amorphous Ga-Zn mixed oxide with a molar Ga-to-Zn ratio of 2:1, Ga atom (neighbours O at 1.91, 1.92, 2.11 and 2.17 Å; H at 1.54 Å; nearest metal Ga at 2.83 Å; 1.54 Å from the defect) at an O vacancy holding one H (charge -1; as H on metal; the missing O was bonded to 3 Ga; nearest metals Ga at 1.4 Å, Ga at 1.6 Å, Ga at 2.2 Å, Ga at 3.4 Å and Zn at 3.4 Å) by r²SCAN (remark: such values missed their lab check; a learned potential made the glass; metals trap two of the electrons, and in HSE06 such forms are almost never as stable as charge +1; the sign means little, as η is near 1) => C_Q(⁷¹Ga) 39.8 MHz, electric field gradient asymmetry parameter 0.98
adsorbate-free monoclinic WO3(001) surface, ordered monolayer of the thiol C12H10S (R-SH → RS* + H*, R = biphenyl-4-yl, H* on a surface anion), 1.84 molecules per nm², 1 per cell by BEEF-vdW on rev-vdW-DF2 geometries (remark: not checked against measurements; protons moved, so the layer isn't quite the equation's product) => grafting energy per molecule from the vapour onto the ungrafted surface (favourable when negative) -0.85 eV
amorphous In-Zn oxide (In:Zn = 1:3), O atom (bonded to 1 In and 3 Zn; 3.32 Å from the defect) at interstitial H (charge -1; as a hydroxyl; nearest metals Zn at 2.2 Å, Zn at 2.4 Å, Zn at 2.4 Å, In at 2.6 Å and Zn at 2.7 Å) by r²SCAN (remark: such values missed their lab check; a learned potential made the glass; it may ionize in a larger cell; metals trap two of the electrons, and in HSE06 such forms are almost never as stable as charge +1; includes a lasting rearrangement of the glass) => C_Q(¹⁷O) 2.16 MHz, electric field gradient asymmetry parameter 0.33
amorphous Ga-Zn mixed oxide with a molar Ga-to-Zn ratio of 5:1, Ga atom (bonded to 5 O at 1.87 to 2.16 Å), defect-free, quenched sample 1 by HSE06 on r2SCAN geometries (remark: such values missed their lab check; a learned potential made the glass) => C_Q(⁷¹Ga) 16.3 MHz
beta-silicon nitride by GGA-PBEsol => lattice parameter along the a axis 7.626 angstrom, lattice parameter c 2.911 angstrom; vs experimental value: a = 7.595 Å (β)
cleavage of the Si–Si bond in the Si cluster model SiH(SiH3)(OH)-SiH3 by aqueous F⁻, 3 further explicit waters, etchant at 1 mol/L, associative path by ωB97M-V/SMD//B3LYP-D4 (remark: this method missed its lab check; rough, as its top isn't a saddle) => gas-phase electronic contribution to ΔG‡ at 25 °C -94.3 kJ mol⁻¹, implicit solvation contribution to the free energy barrier at 25 °C 80.8 kJ mol⁻¹, zero-point energy contribution to the Gibbs free energy of activation at 25 °C 8.8 kJ mol⁻¹, thermal enthalpy part of the Gibbs energy barrier at 25 °C -4.1 kJ mol⁻¹, −TΔS contribution to ΔG‡ at 25 °C 63.5 kJ mol⁻¹
amorphous In2O3, O atom (bonded to 3 In; 3.05 Å from the defect) at an O vacancy (charge 0; the missing O was bonded to 4 In; nearest metals In at 1.6 Å, In at 2.1 Å, In at 2.1 Å and In at 2.7 Å) by HSE06 on r2SCAN geometries (remark: such values missed their lab check; a learned potential made the glass; it may ionize in a larger cell) => C_Q(¹⁷O) 5.38 MHz
first intermediate in the aqueous cleavage of the Si-Si bond of SiH2(OH)-SiF3 (a cluster model of silicon) by OH⁻, 3 further explicit waters, etchant at 1 mol/L, associative path; at this point: adduct by B3LYP-D4/C-PCM => interatomic distance r(Si-Si) for the bond to the departing group 2.561 angstrom
interstitial H in amorphous In-Ga-Zn oxide (In:Ga:Zn = 10:1:1), mean over 3 sites with 1 In around the site, Fermi level at the conduction band minimum, against ½H2 by HSE (remark: a learned potential made the glass; not checked against measurements) => formation energy in charge state -1 (hydride configurations only for charge -1) 1.07 eV
glassy InGaZnO4, Ga atom (neighbours O at 1.83, 1.86, 1.87 and 2.16 Å; nearest metal Zn at 2.70 Å; 1.83 Å from the defect) at an O vacancy (charge +1; the missing O was bonded to 1 Ga and 2 Zn; nearest metals Zn at 1.8 Å, Ga at 1.8 Å, Zn at 2.3 Å, Zn at 2.6 Å and Zn at 3.2 Å) by LAK on r2SCAN geometries (remark: not checked against measurements; a learned potential made the glass; it may ionize in a larger cell; the isotropic part lacks core polarization; this form is never the stable one in HSE06) => isotropic hyperfine coupling a_iso of gallium-69 728 MHz, smallest-magnitude principal value of the ⁶⁹Ga hyperfine tensor 690 MHz, intermediate-magnitude principal component of the gallium-69 hyperfine interaction 692 MHz, largest-magnitude ⁶⁹Ga A-tensor principal component 802 MHz
polar orthorhombic (Pca21) Hf0.5Zr0.5O2 with V on 12.5% of the cation sites and N on 6.25% of the anion sites, stress-free, one quasi-random Hf14Zr14V4O60N4 cell, uniform polarization reversal with oxygen crossing the cation planes, through Pbcm by HSE06 on r2SCAN+rVV10 geometries => calculated VBM–CBM gap (at the transition state) 2.14 eV
cubic magnesium oxide (MgO) (space group Fm-3m), P incorporated on the O sublattice, net spin 2 μB at charge +1 and 1 μB at charge 0 by DD-r2SCAN (remark: such values missed their lab check) => ΔE_rel at q = +1, initial geometry q = 0 1.11 eV, Huang–Rhys factor S for relaxation in charge state +1 from the geometry of charge state 0 18, ħΩ (charge +1, +1/0 configuration coordinate) 51 meV, ΔE_rel at q = 0, initial geometry q = +1 1.16 eV, Huang–Rhys factor S for relaxation in charge state 0 from the geometry of charge state +1 19, ħΩ (charge 0, +1/0 configuration coordinate) 52 meV
fluorinated monoclinic ZrO2(-111), with 18.0 F per nm², reaction Zr(HCOO)3* + F* → Zr vacancy + ZrF(HCOO)3(g) at a top Zr atom (originally bonded to already come out onto the surface, 6.4 Å from its site, and has 6 F), in a rebuilt form of the surface, 1.33 nm² cell by HSE06-D3(BJ)//r2SCAN+rVV10 (remark: not checked against measurements; includes a rearrangement of the surface; the surface has many rebuilt forms, and lower ones may exist; the surface is metastable, as it has a lower form) => energy to desorb the etch product 3.71 eV
gas-phase reaction [La(SMe)3]2 → 2 La(SMe)3 by a collision-limit estimate on PBE0-D3(BJ) (remark: not checked against measurements) => log₁₀ of the upper-bound high-pressure-limit rate coefficient in s⁻¹ at 200 °C -11.2, log₁₀ of the upper-bound high-pressure-limit rate coefficient in s⁻¹ at 300 °C -5.9, log₁₀ of the upper-bound high-pressure-limit rate coefficient in s⁻¹ at 400 °C -2.2
Si28B6P4O75 model of BPSG with three B and two P for every 14 Si, reaction Si-O + H2 → Si-H + H-O of one molecule with one Si-O bond, at one 1.62 Å bond picked as typical, with the attacked Si bonded to 4 O, and the leaving O to 2 Si at an angle of 143° to the bond by PBE0-D3(BJ) on r2SCAN+rVV10 geometries (remark: the same calculation in r2SCAN+rVV10 missed its lab check on reaction energies; the glass is a bond-switching model) => E(product) − E(empty glass) − E(free molecule) 1.27 eV
cleavage of the ZrCl(NH2)2–NH2 bond in gas-phase ZrCl(NH2)3 by PBE0-D3(BJ)//ωB97X-D3(BJ) (remark: not checked against measurements) => bond dissociation energy D_0 4.13 eV